Calculated properties

According to r2SCAN meta-GGA, Au on the Pt site in intermetallic VPt3 (P6_3/mmc) (1 out of 18) has a density of states N(E) averaged over approximately EF ± 0.4 eV of 0.865 states/eV per atom, a spin polarization near the Fermi level of 45.55 %, a net spin magnetisation per cell of 7.312 Bohr magnetons and a highest spin magnetic moment among all atomic sites of 1.326 Bohr magnetons.

At the HSE06+D3(BJ) level, a neutral Mg antisite on the Cd site in magnesium cadmium tin oxide MgCd2SnO4 (Amm2) (32-atom host supercell) shows a computed highest occupied to lowest unoccupied eigenvalue gap of 1.382 eV.

According to r2SCAN+D3(BJ), Sc4Se3S3 (C2/m) has a mean atomic volume of 23 Å^3/atom.

According to DFT-LDA, Pt on the In site (site 2 of 2) in gamma-InSe (R3m) (1 out of 14) has a net spin magnetisation per cell of 0.903 Bohr magnetons and a highest spin magnetic moment among all atomic sites of 0.370 Bohr magnetons.